r2SCAN+SOC run on LiYHfS4 [Imma] finished: valence-band Δ_SO = 0.12 eV, valence-band spin splitting = 0.00 meV, valence-band spin-splitting coefficient α = 0.00 eV Å, conduction-band spin splitting = 0.00 meV, linear spin-splitting coefficient of the conduction band = 0.00 eV Å
r2SCAN+SOC run on Mg2C [Fm-3m] finished: valence-band Δ_SO = 0.008 eV, valence-band spin splitting = 0.00 meV, valence-band spin-splitting coefficient α = 0.00 eV Å, conduction-band spin splitting = 0.00 meV, linear spin-splitting coefficient of the conduction band = 0.00 eV Å
r2SCAN+SOC run on K3LaY2Se6 [C2/m] finished: valence-band Δ_SO = 0.39 eV, valence-band spin splitting = 0.00 meV, valence-band spin-splitting coefficient α = 0.00 eV Å, conduction-band spin splitting = 0.00 meV, linear spin-splitting coefficient of the conduction band = 0.00 eV Å
r2SCAN+SOC run on LaBaLiTeO6 [F-43m] finished: valence-band Δ_SO = 0.018 eV, valence-band spin splitting = 0.00 meV, conduction-band spin splitting = 32 meV
r2SCAN+SOC run on C17H12BrF5N2 [P1] finished: valence-band Δ_SO = 0.40 eV, valence-band spin splitting = 18 meV, valence-band spin-splitting coefficient α = 0.09 eV Å, conduction-band spin splitting = 1 meV
r2SCAN+SOC run on CaTlTeBr [R3m] finished: valence-band Δ_SO = 0.76 eV, valence-band spin splitting = 22 meV, valence-band spin-splitting coefficient α = 0.40 eV Å, conduction-band spin splitting = 570 meV
r2SCAN+SOC run on defect chalcopyrite Ga2HgSe4 [I-4] finished: valence-band Δ_SO = 0.38 eV, valence-band spin splitting = 0.00 meV, valence-band spin-splitting coefficient α = 0.11 eV Å, conduction-band spin splitting = 0.00 meV
r2SCAN+SOC run on ordered SrSe0.75S0.25 [P4/mmm] finished: valence-band Δ_SO = 0.35 eV, valence-band spin splitting = 0.00 meV, valence-band spin-splitting coefficient α = 0.00 eV Å, conduction-band spin splitting = 0.00 meV, linear spin-splitting coefficient of the conduction band = 0.00 eV Å
r2SCAN+SOC run on AlGaZnSe4 [I-4] finished: valence-band Δ_SO = 0.37 eV, valence-band spin splitting = 0.00 meV, valence-band spin-splitting coefficient α = 0.13 eV Å, conduction-band spin splitting = 0.00 meV
r2SCAN+SOC run on Sr2HfTiO6 [Fm-3m] finished: valence-band Δ_SO = 0.018 eV, valence-band spin splitting = 0.00 meV, valence-band spin-splitting coefficient α = 0.00 eV Å, conduction-band spin-orbit splitting Δ_SO = 0.081 eV, conduction-band spin splitting = 0.00 meV
r2SCAN+SOC run on LaSeF [P-6m2] finished: valence-band Δ_SO = 0.44 eV, valence-band spin splitting = 0.00 meV, conduction-band spin splitting = 0.00 meV
r2SCAN+SOC run on ScMgYSe4 [Imma] finished: valence-band Δ_SO = 0.40 eV, valence-band spin splitting = 0.00 meV, valence-band spin-splitting coefficient α = 0.00 eV Å, conduction-band spin splitting = 0.00 meV, linear spin-splitting coefficient of the conduction band = 0.00 eV Å
r2SCAN+SOC run on half-Heusler CdLiAs [F-43m] finished: valence-band Δ_SO = 0.26 eV, valence-band spin splitting = 0.00 meV, conduction-band spin splitting = 0.00 meV
r2SCAN+SOC run on Ca4Te3S [P2/c] finished: valence-band Δ_SO = 0.75 eV, valence-band spin splitting = 0.00 meV, valence-band spin-splitting coefficient α = 0.00 eV Å, conduction-band spin splitting = 0.00 meV, linear spin-splitting coefficient of the conduction band = 0.00 eV Å
r2SCAN+SOC run on ordered Na1.5Li0.5Se [P-4m2] finished: valence-band Δ_SO = 0.34 eV, valence-band spin splitting = 0.00 meV, conduction-band spin splitting = 0.00 meV
r2SCAN+SOC run on ordered Sr0.75Ca0.25S [Cmmm] finished: valence-band Δ_SO = 0.10 eV, valence-band spin splitting = 0.00 meV, valence-band spin-splitting coefficient α = 0.00 eV Å, conduction-band spin splitting = 0.00 meV, linear spin-splitting coefficient of the conduction band = 0.00 eV Å
r2SCAN+SOC run on ordered CaSe0.75S0.25 [P4/mmm] finished: valence-band Δ_SO = 0.35 eV, valence-band spin splitting = 0.00 meV, valence-band spin-splitting coefficient α = 0.00 eV Å, conduction-band spin splitting = 0.00 meV, linear spin-splitting coefficient of the conduction band = 0.00 eV Å
r2SCAN+SOC run on Ca7SeCl12 [R-3] finished: valence-band Δ_SO = 0.26 eV, valence-band spin splitting = 0.00 meV, valence-band spin-splitting coefficient α = 0.00 eV Å, conduction-band spin splitting = 0.00 meV, linear spin-splitting coefficient of the conduction band = 0.00 eV Å
r2SCAN+SOC run on CdO [Pm-3n] finished: valence-band Δ_SO = 0.027 eV, valence-band spin splitting = 0.00 meV, valence-band spin-splitting coefficient α = 0.00 eV Å, conduction-band spin splitting = 0.00 meV, linear spin-splitting coefficient of the conduction band = 0.00 eV Å
r2SCAN+SOC run on Sr2BaTe3 [Immm] finished: valence-band Δ_SO = 0.84 eV, valence-band spin splitting = 0.00 meV, valence-band spin-splitting coefficient α = 0.00 eV Å, conduction-band spin splitting = 0.00 meV, linear spin-splitting coefficient of the conduction band = 0.00 eV Å
r2SCAN+SOC run on sulvanite-type VCu3Te4 finished: valence-band Δ_SO = 0.27 eV, valence-band spin splitting = 2 meV, conduction-band spin splitting = 0.00 meV
r2SCAN+SOC run on Cs2CeCl6 [Fm-3m] finished: valence-band Δ_SO = 0.064 eV, valence-band spin splitting = 0.00 meV, valence-band spin-splitting coefficient α = 0.00 eV Å, conduction-band spin splitting = 0.00 meV, linear spin-splitting coefficient of the conduction band = 0.00 eV Å
r2SCAN+SOC run on Ba5SrS6 [C2/m] finished: valence-band Δ_SO = 0.13 eV, valence-band spin splitting = 0.00 meV, valence-band spin-splitting coefficient α = 0.00 eV Å, conduction-band spin splitting = 0.00 meV, linear spin-splitting coefficient of the conduction band = 0.00 eV Å
r2SCAN+SOC run on ordered CaSe0.2S0.8 [C2/m] finished: valence-band Δ_SO = 0.18 eV, valence-band spin splitting = 0.00 meV, valence-band spin-splitting coefficient α = 0.00 eV Å, conduction-band spin splitting = 0.00 meV, linear spin-splitting coefficient of the conduction band = 0.00 eV Å
r2SCAN+SOC run on ordered MgTe0.5Se0.5 [P4/mmm] finished: valence-band Δ_SO = 0.66 eV, valence-band spin splitting = 0.00 meV, valence-band spin-splitting coefficient α = 0.00 eV Å, conduction-band spin splitting = 0.00 meV, linear spin-splitting coefficient of the conduction band = 0.00 eV Å
r2SCAN+SOC run on vacancy-ordered double perovskite SnK2Cl6 [Fm-3m] finished: valence-band Δ_SO = 0.069 eV, valence-band spin splitting = 0.00 meV, valence-band spin-splitting coefficient α = 0.00 eV Å, conduction-band spin splitting = 0.00 meV, linear spin-splitting coefficient of the conduction band = 0.00 eV Å
r2SCAN+SOC run on Sr3Te2Se [Immm] finished: valence-band Δ_SO = 0.74 eV, valence-band spin splitting = 0.00 meV, valence-band spin-splitting coefficient α = 0.00 eV Å, conduction-band spin splitting = 0.00 meV, linear spin-splitting coefficient of the conduction band = 0.00 eV Å
r2SCAN+SOC run on antifluorite Li2Te finished: valence-band Δ_SO = 0.83 eV, valence-band spin splitting = 0.00 meV, valence-band spin-splitting coefficient α = 0.00 eV Å, conduction-band spin splitting = 0.00 meV, linear spin-splitting coefficient of the conduction band = 0.00 eV Å
r2SCAN+SOC run on BiK2Rb [Fm-3m] finished: valence-band Δ_SO = 1.47 eV, valence-band spin splitting = 0.00 meV, valence-band spin-splitting coefficient α = 0.00 eV Å, conduction-band spin splitting = 0.00 meV, linear spin-splitting coefficient of the conduction band = 0.00 eV Å
r2SCAN+SOC run on perovskite CaCsF3 finished: valence-band Δ_SO = 0.031 eV, valence-band spin splitting = 0.00 meV, valence-band spin-splitting coefficient α = 0.00 eV Å, conduction-band spin splitting = 0.00 meV, linear spin-splitting coefficient of the conduction band = 0.00 eV Å
r2SCAN+SOC run on MgCa3Te4 [Cmmm] finished: valence-band Δ_SO = 0.88 eV, valence-band spin splitting = 0.00 meV, valence-band spin-splitting coefficient α = 0.00 eV Å, conduction-band spin splitting = 0.00 meV, linear spin-splitting coefficient of the conduction band = 0.00 eV Å
r2SCAN+SOC run on IrFr3H6 [Fm-3m] finished: valence-band Δ_SO = 0.53 eV, valence-band spin splitting = 0.00 meV, valence-band spin-splitting coefficient α = 0.00 eV Å, conduction-band spin splitting = 0.00 meV, linear spin-splitting coefficient of the conduction band = 0.00 eV Å